First-principles data

Cu5S2SeTe2 [R3m] was studied in HSE06, where its N(E) within ~0.2 eV of E_F equals 0.564 states/eV per atom.

rhombohedral IrV3GeSi3 [R3, rhombohedral] (on the lattice of Co3IrGeSi3) was studied in r2SCAN+rVV10, where its N(E) within ~0.2 eV of E_F equals 0.668 states/eV per atom.

Within HSE03, orthorhombic TaTiP [Pmmn, orthorhombic] (on the lattice of TiVP) is found to have a N(E) within ~0.2 eV of E_F of 0.381 states/eV per atom.

Within optB88-vdW, rhombohedral IrLa [R-3m, rhombohedral] is found to have a N(E) within ~0.2 eV of E_F of 0.900 states/eV per atom.

tetragonal Ga4InRhY [P4/mmm, tetragonal] was studied in MS2, where its N(E) within ~0.2 eV of E_F equals 0.274 states/eV per atom.

orthorhombic GaW6Ti [Amm2, orthorhombic] was studied in GGA-PBEsol (remark: doubtful: the average over energy may be far from the value at the Fermi level itself, and can even change the other way), where its N(E) within ~0.2 eV of E_F equals 0.730 states/eV per atom.

Within r²SCAN, BaScZn2Ge2 [P-3m1] is found to have a N(E) within ~0.2 eV of E_F of 0.565 states/eV per atom, a polarization-averaged intraband plasma energy of 3.250 eV, a bare in-plane plasma frequency ω_p,ab of 3.644 eV, a mean ρ_0 × λ over crystal directions of 20.17 10⁻¹⁶ Ω m² and a (ρλ)_ab of 16.58 10⁻¹⁶ Ω m².

Within TM, cubic Co4NiTa [F-43m, cubic] is found to have a N(E) within ~0.2 eV of E_F of 1.508 states/eV per atom, a spin polarization ratio near the Fermi energy of -63.95 % and a largest atomic spin magnetic moment of 1.264 μ_B.

Within r²SCAN, orthorhombic Cu2Pd3Ge [Cmmm, orthorhombic] (-3% uniaxial strain along [010]) is found to have a N(E) within ~0.2 eV of E_F of 0.245 states/eV per atom, an energy difference ΔE with respect to the unstrained lattice of 4.286 meV/atom and a uniaxial stress (tension positive) of -3.261 GPa.

SrPtSb-type PtBaAs was studied in r2SCAN-L, where its N(E) within ~0.2 eV of E_F equals 0.721 states/eV per atom and its ⟨v_F⟩ equals 4.006 10⁵ m/s.

Within HSE06, CrAu3 [Pm-3m] is found to have a N(E) within ~0.2 eV of E_F of 0.240 states/eV per atom, a spin polarization ratio near the Fermi energy of -32.42 % and a largest atomic spin magnetic moment of 4.002 μ_B.

tetragonal Ni2HfSi2 [I4/mmm, tetragonal] (-1% uniaxial strain along [001]) was studied in revTPSS, where its N(E) within ~0.2 eV of E_F equals 0.503 states/eV per atom, its energy difference ΔE with respect to the unstrained lattice equals 0.723 meV/atom and its uniaxial stress (tension positive) equals -1.675 GPa.

Within r²SCAN, monoclinic Y4CSeS2 [P2/m, monoclinic] is found to have a N(E) within ~0.2 eV of E_F of 0.275 states/eV per atom.

rhombohedral In5N4Sb [R3m, rhombohedral] was studied in LAK, where its N(E) within ~0.2 eV of E_F equals 0.115 states/eV per atom.

hexagonal Sc2PBi [P6_3/mmc, hexagonal] (at 2 GPa) was studied in vdW-DF3-opt1, where its N(E) within ~0.2 eV of E_F equals 0.619 states/eV per atom.

orthorhombic Pd3PtGe2Si2 [Amm2, orthorhombic] (on the lattice of PtNi3Ge2Si2) was studied in HISS+SOC, where its N(E) within ~0.2 eV of E_F equals 0.152 states/eV per atom.

orthorhombic RhSrO3 [Imma, orthorhombic] was studied in r²SCAN, where its N(E) within ~0.2 eV of E_F equals 0.432 states/eV per atom, its spin polarization ratio near the Fermi energy equals -94.02 % and its largest atomic spin magnetic moment equals 0.552 μ_B.

tetragonal ZnNi2Nb [P4/mmm, tetragonal] was studied in LDA, where its N(E) within ~0.2 eV of E_F equals 0.545 states/eV per atom and its ⟨v_F⟩ equals 4.338 10⁵ m/s.

Within OFR2, rhombohedral InSc2Sb [R-3m, rhombohedral] is found to have a N(E) within ~0.2 eV of E_F of 0.441 states/eV per atom and a ⟨v_F⟩ of 5.277 10⁵ m/s.

rhombohedral AgCu3LuMg [R3m, rhombohedral] was studied in GGA-PBEsol, where its N(E) within ~0.2 eV of E_F equals 0.506 states/eV per atom, its polycrystalline shear modulus in the Voigt-Reuss-Hill approximation equals 48.90 GPa, its VRH-averaged elastic modulus E equals 127.3 GPa, its elastic tensor component C11 equals 177.0 GPa, its elastic tensor component C12 equals 69.99 GPa and its elastic tensor component C13 equals 72.24 GPa.

Within BLYP, tetragonal ZnPdYSi2 [I-4m2, tetragonal] is found to have a N(E) within ~0.2 eV of E_F of 0.207 states/eV per atom.

orthorhombic TiHfCSi [Pmn2_1, orthorhombic] was studied in r²SCAN, where its N(E) within ~0.2 eV of E_F equals 0.336 states/eV per atom.

trigonal In3As2 [P-3m1, trigonal] was studied in GGA-PBEsol, where its N(E) within ~0.2 eV of E_F equals 0.324 states/eV per atom.

monoclinic Sn2GePb5 [Pm, monoclinic] was studied in HISS, where its N(E) within ~0.2 eV of E_F equals 0.121 states/eV per atom.